Computed values

With LDA, we obtain for the (010) surface of CsCuAs in C2/m (4.1 Å film) an electron affinity (EA) of 2.4 eV.

With r²SCAN+SOC, we obtain for neutral V_Al (site 4 of 4) in Al4Ag2MoNb in Pmm2 (32-atom simulation cell) a density of states within about 0.4 eV of the Fermi energy of 0.684 states/eV per atom.

With r²SCAN, we obtain for Ca$_{3}$N in P6$_{3}$/mcm a cell parameter a of 6.596 Å and a unit-cell edge length c of 6.268 Å.

Calculations on In$_{4}$Al$_{4}$S$_{7}$I in P1 (middle dopant–dopant configuration) with HSE yield a density of states within about 0.4 eV of the Fermi energy of 0.075 states/eV per atom.

Calculations on the (110) surface of Mg$_{3}$AgCu$_{2}$ in P4/mmm (4.4 Å slab) with HSE yield a computed energy band gap of 0.0 eV.

Calculations on a neutral Ti-on-Zn antisite defect (Ti$_\text{Zn}$) in Ti$_{2}$NbZn in I4/mmm (simulation box of 36 atoms) with HISS yield a density of states within about 0.4 eV of the Fermi energy of 0.677 states/eV per atom.

With HSE, we obtain for the (010) surface of CsAu$_{2}$P in Cmcm (14.4 Å slab) a VBM depth below vacuum of 3.5 eV.

With r²SCAN, we obtain for a neutral Ba vacancy defect (Vac$_\text{Ba}$) (site 1 of 2) in Ba$_{3}$As$_{2}$P in P$\bar{6}$2m (36-atom supercell, referenced to the pure elements) a formation energy of 4.1 eV.

With SCAN+rVV10, we obtain for the (100) surface of MoNi$_{5}$ in Cmmm (7.1 Å slab) a density of states within about 0.2 eV of the Fermi energy of 1.060 states/eV per atom.

With r²SCAN, we obtain for Ga4Al2PBi2Sb3 in P1 a formation energy from the elements of -0.2 eV atom⁻¹.

With GGA-PBEsol, we obtain for an As dopant on a S site (As$_\text{S}$) (next to 3 Ba, 1 Ca and 2 Sr) in ordered Ba$_{0.5}$Sr$_{0.25}$Ca$_{0.25}$S in P2/m (1 out of 16) a M$_{tot}$ per cell of 1 μB and a maximum atom-resolved spin moment of 0.527 μB.

Calculations on a Mg dopant on a Zn site (Mg$_\text{Zn}$) (next to 4 Ru and 8 Zn) in RuAg$_{2}$Zn$_{5}$ in C2/m (1 out of 20) with r²SCAN yield an energy of substitution of 0.1 eV.